Calculated properties

Crystal; Symmetry; System; Theory; Remark; Result
clean Pt(111); -; "reaction F* + H* → HF (ligand's removal by adsorbed hydrogen; following HF → F* + H*), 1.07 nm² simulation cell"; RPBE//r²SCAN+rVV10; "not checked against measurements; its electronic state is in doubt"; "ΔE‡ 0.28 eV; reverse barrier from the adsorbed products 0.98 eV"
GaN(0001), with three Cl for every four top Ga atoms; -; one impact of a neutral 35 eV Ar atom, incident along the normal, aimed at a point 0.1 Å from the middle of the widest gap between the top atoms, on a line that passes 0.89 Å from Ga 0.1 Å below the top and 0.96 Å from N 0.7 Å below the top, slab at 0 K, depths below the host's highest atom, negative above it; r²SCAN molecular dynamics; one trajectory, not a mean; "rise in potential energy 33.3 fs into the simulation 16.22 eV; rise in potential energy 65 fs into the simulation 16.52 eV; rise in potential energy 123.8 fs into the simulation 22.89 eV; rise in potential energy 181.5 fs into the simulation 16.73 eV; rise in potential energy 219.3 fs into the simulation 13.30 eV; rise in potential energy 260.6 fs into the simulation 14.12 eV"
hydroxylated α-cristobalite SiO2(101) (single silanols, 4.9 OH/nm²); -; "reaction O-Si(SiCl3)Cl2* + H2 → O-SiH(SiCl3)Cl* + HCl (co-reactant's ligand exchange; following O-H* + Si2Cl6 → O-Si(SiCl3)Cl2* + HCl; the grafted Si is bonded to one O of the surface; SiCl3 = trichlorosilyl), computational cell spanning 1.63 nm^2"; RPBE//r²SCAN+rVV10; r2SCAN+rVV10 missed its lab check on barriers; "transition-state energy above the adsorbed reactants 2.09 eV; transition-state energy relative to the separated reactants 2.14 eV; reverse barrier from the adsorbed products 1.18 eV; effective barrier with desorption included (largest climb from any state to a later one along the reaction path) 2.14 eV"
thermal ALD of CuAl2 on Al/Cu-terminated θ-CuAl2(101) from Cu(hfac)(vtms), then Al(CH3)3, then H2; -; doses: 10 Pa for 2 s then 100 Pa for 10 s then 100 Pa for 10 s, with 5 s purges, hfac: hexafluoroacetylacetonate, vtms: vinyltrimethylsilane, SiC5H12; a mean-field microkinetic model on RPBE//rev-vdW-DF2 (worse than guessing on published processes); "this model missed its lab check; the precursor already loosens a ligand as it lands; the model has no sink for the precursor's carbon, so any that stays limits growth; saturation is unsure, as dense layers rebuild the surface; no growth of CuAl2, with solid Al2O3 favoured; that may be false, as this functional puts deposition too far uphill; the co-reactant alone keeps depositing its own metal"; "net Al gain per ALD cycle at a substrate temperature of 300 °C 0.26 atoms/nm²; net Cu gain per ALD cycle at a substrate temperature of 300 °C 0.00 atoms/nm²"
gallium zinc oxide (amorphous, 2 Ga per 1 Zn); -; "Ga atom (neighbours O at 1.85, 1.86, 1.88 and 1.88 Å; nearest metal Ga at 3.13 Å; 4.32 Å from the defect) at an O vacancy holding one H (charge 0; as H on metal; the missing O was bonded to 2 Ga and 2 Zn; nearest metals Zn at 1.9 Å, Ga at 2.0 Å, Zn at 2.4 Å, Ga at 2.4 Å and Zn at 3.4 Å)"; HSE06 on r²SCAN geometries; "a learned potential made the glass; it may ionize in a larger cell; this form is never the stable one in HSE06"; "atomic s spin population ρs in the PAW sphere 0.006 electrons; p spin population ρp inside the atom's PAW sphere 0.003 electrons; atomic d spin population ρd within the PAW radius 0.001 electrons"
alpha-Al2O3; R-3c; C on Al's site next to Ge on Al's site, charge +1, spin 1/2, about C3 symmetry, nucleus: Al with 6 O at 1.84 to 1.97 Å, 2.84 Å from the atom with the most spin, mean of 3 alike; r²SCAN on HSE06 geometries; -; "²⁷Al quadrupolar coupling constant 5.43 MHz; spin-up minus spin-down electron count in the atom's Voronoi cell 0.001 electrons"
monoclinic HfO2; P21/c; S on O's site next to interstitial Cu, charge 0, spin 1/2, on the O site with 3 Hf at a mean 2.08 Å, about C1 symmetry, nucleus: O with 4 Hf at 2.10 to 2.26 Å and 1 Cu at 2.31 Å, 2.31 Å from the atom with the most spin; HSE06; this charge is never the stable one; "smallest-magnitude principal value of the ¹⁷O hyperfine tensor -44.4 MHz; principal component of A(¹⁷O) with the second-largest magnitude -44.5 MHz; ¹⁷O HFC principal value Aii (greatest in magnitude) -75.8 MHz; core-polarisation term of the isotropic ¹⁷O HFCC 7.79 MHz"
interstitial O near the interface of Al2O3 on 4H-SiC(0001); -; 5.2 Å into the amorphous Al2O3 from interface 2, the C face, (000-1), of 4H-SiC against Al2O3, bonded to 2 Al at charge 0, bonded to 3 Al at charge -2, Fermi level at the VBM of 4H-SiC, against O2 molecules; r²SCAN; "one site in one model; not checked against measurements"; formation energy of the defect with charge q = -1 0.65 eV
gallium zinc oxide (amorphous, 1 Ga per 1 Zn); -; "O atom (bonded to 2 Ga and 1 Zn; 2.96 Å from the defect) at an O vacancy (charge 0; the missing O was bonded to 2 Ga and 1 Zn; nearest metals Ga at 1.6 Å, Zn at 1.7 Å, Ga at 2.8 Å, Zn at 3.0 Å and Ga at 3.2 Å)"; r²SCAN; "such values missed their lab check; a learned potential made the glass"; "¹⁷O quadrupole coupling constant (C_Q) 5.00 MHz; asymmetry ηQ of the quadrupole coupling tensor 0.49"
w-AlN; -; Y-N pair (Y(Al)–N(i)), C1 geometry, q = +2; RPBE at r²SCAN's lattice; -; d(N–N) at the defect 1.216 angstrom
reaction Al(CH3CH(CH2)CH3)3* → Al(CH3CH(CH2)CH3)2* + CH3CH(CH2)CH3* on Al-terminated RuAl(100) precovered with 1.9 acac per nm²; -; 1.61 nm² cell, acac: acetylacetonate; harmonic transition-state theory on r²SCAN+rVV10//rev-vdW-DF2; "the same calculation in rev-vdW-DF2 missed its lab check on clean surfaces' barriers; the barrier may be too high, as the path starts above the reactants' lowest state; only an estimate, as no saddle converged; may be too fast, as any rise to the separated fragments isn't counted"; "log10(kf/s⁻¹) at 200 °C 2.3; log10(kf/s⁻¹) at 300 °C 4.0; log10(kf/s⁻¹) at 400 °C 5.2"
A-La2O3; -; N-N pair (N(O)–N(O)), charge +3, spin 1/2, on the O site with 4 La at a mean 2.39 Å and the O site with 4 La at a mean 2.39 Å, about Ci symmetry, nucleus: La with 6 O at 2.34 to 2.71 Å and 1 N at 2.98 Å, 2.98 Å from the atom with the most spin, mean of 2 alike; PBEsol on HSE06 geometries; the isotropic part lacks core polarization; "isotropic hyperfine constant a_iso of ¹³⁹La -1.87 MHz; anisotropic ¹³⁹La hyperfine coupling constant b (A∥ = a + 2b) 0.20 MHz"